Computed values

We ran ωB97M-V/C-PCM//B3LYP-D4 on the aqueous cleavage of the Ga-P bond of Ga(OH)2(H2O)-PH2 (a cluster model of GaP) by HF (6 further explicit waters, etchant at 1 mol/L, a path on which the metal first binds the new group) (remark: this method missed its lab check; the metal has fewer neighbors than in many solids, so may react far more easily than its film; the metal may hold too few waters; ωB97M-V's barriers on metals are below measured ones) and found that its largest free energy barrier at 25 °C measured from the reactants or any preceding minimum is 77.3 kJ mol⁻¹ and its log10 of the per-bond transition state theory rate in s⁻¹ at 25 °C in 1 M etchant is -0.7.
When C migration by the interstitial mechanism in OsAl in Pm-3m (under 1 bar each of CH4 and H2, as if the solution stayed dilute and no compound formed) is calculated with r2SCAN+rVV10 + harmonic transition-state theory on rescaled r2SCAN geometries and vibrations (remark: not checked against measurements), the log₁₀[Φ/(atoms m⁻¹ s⁻¹)] at 100 °C is -29.3, the log₁₀[Φ/(atoms m⁻¹ s⁻¹)] at 400 °C is -3.9 and the log₁₀[Φ/(atoms m⁻¹ s⁻¹)] at 800 °C is 8.2.